crystal; symmetry; case; theory; result; experiment
HfSe3; P2_1/m; -; r2SCAN+D3(BJ); "calculated largest spacing between adjacent energy levels near the Fermi level 0.530 eV; calculated gap between the highest occupied and lowest unoccupied levels 0.530 eV"; optical gap = 1.02 eV (ZrSe3 type, diffuse reflectance spectroscopy)
MnVP2O8F2; P-1; neutral O_i, 28-atom host supercell; CAM-B3LYP; "calculated largest spacing between adjacent energy levels near the Fermi level 6.135 eV; calculated gap between the highest occupied and lowest unoccupied levels 6.135 eV; total magnetic moment per cell 8 Bohr magnetons; max. atomic spin moment m_s 3.471 Bohr magnetons"; -
LaAuS2; Pc; Te_S (next to 2 Au), 1/16 substitution; r2SCAN; "calculated largest spacing between adjacent energy levels near the Fermi level 1.942 eV; calculated gap between the highest occupied and lowest unoccupied levels 1.942 eV"; -
K2MgGeS4; C2; -; vdW-DF2; "calculated largest spacing between adjacent energy levels near the Fermi level 2.967 eV; calculated gap between the highest occupied and lowest unoccupied levels 2.967 eV"; -
HgZn2S3; R3; Te_S (site 2 of 4), 1/24 substitution; HISS; "calculated largest spacing between adjacent energy levels near the Fermi level 2.466 eV; calculated gap between the highest occupied and lowest unoccupied levels 2.466 eV"; -
Ga4Al4As7Sb; Cm; neutral V_As (site 3 of 7), 32-atom host supercell; HSE06; "calculated largest spacing between adjacent energy levels near the Fermi level 0.220 eV; calculated gap between the highest occupied and lowest unoccupied levels 0.000 eV"; -
Zr3PTe14; Cm; dopant pair: middle; HSE06+D3(BJ); "calculated largest spacing between adjacent energy levels near the Fermi level 0.204 eV; calculated gap between the highest occupied and lowest unoccupied levels 0.000 eV"; -
BaAl4O7; C2/c; -; r2SCAN+D3(BJ)-ATM; "calculated largest spacing between adjacent energy levels near the Fermi level 4.378 eV; calculated gap between the highest occupied and lowest unoccupied levels 4.378 eV"; -